Computed values

Crystal  Symmetry  System  Theory  Remark  Substitution energy E_sub [eV]
tetragonal CaMgIn  I4/mmm, tetragonal  Cd-for-Mg substitution (Cd_{Mg}), 1 in 10  r2SCAN+SOC  -  -0.13
monoclinic RuCo2Ni2Al5  Cm, monoclinic  Zn-for-Co substitution (Zn_{Co}) (14-fold site), 1 in 6  hybrid DFT (HSE06)  doubtful  1.47
tetragonal NpS2  P4/nmm, tetragonal  P-for-S substitution (P_{S}) (8-fold site), 1 in 16  DFT (PBEsol)  -  -0.21
stannite copper cadmium tin selenide  I-42m, tetragonal  N-for-Se substitution (N_{Se}), 1 in 16  r2SCAN+D3(BJ)  -  2.31
tetragonal CuIn2PSe2  I-4m2, tetragonal  Cd-for-Cu substitution (Cd_{Cu}), 1 in 5  DFT (r2SCAN)  -  0.14
HfTaS3Se  -  Fe-for-Ta substitution (Fe_{Ta}) in a sheet, 1 in 6  PET-OMat-S (machine-learned potential)  -  1.91
orthorhombic BaCu3O4  Cmmm, orthorhombic  As-for-Cu substitution (As_{Cu}) (site 2 of 2), 1 in 12  r2SCAN+D3(BJ)-ATM  doubtful: it includes the strain energy of another functional's geometry  -0.30
CsRb3K2As2  P3m1  Sn substituting for As (next to 1 Cs, 3 K and 7 Rb), 1 in 8  BLYP+D3(BJ)  doubtful: it includes the strain energy of another functional's geometry  1.64
AgCu  R-3m  Cd substituting for Cu, 1 in 16  PET-OMat-S (machine-learned potential)  -  -0.34
Mg2Ag2In  P4/mbm  Sn substituting for In, 1 in 6  MS-B86bl  doubtful: it includes the strain energy of another functional's geometry  0.07
triclinic Cd5ZnSe5Te  P1, triclinic  S-for-Se substitution (S_{Se}) (site 2 of 5), 1 in 10  optB88-vdW  doubtful: it includes the strain energy of another functional's geometry  -0.38
Rb2SeF4Br2  I4/mmm  Cs substituting for Rb, 1 in 8  SevenNet-0+D3(BJ) (machine-learned potential)  -  0.04